* Al-doped 4H-SiC (N_Al = 10^20.15 cm⁻³, T$_{growth}$ = 2200 °C, anion share = 1): VASP (PBEsol) log₁₀ of the valence-band hole concentration in cm⁻³ 19.66, log₁₀(compensating charge density/cm⁻³) 16.11, supersaturation expressed as a chemical potential difference -0.562 eV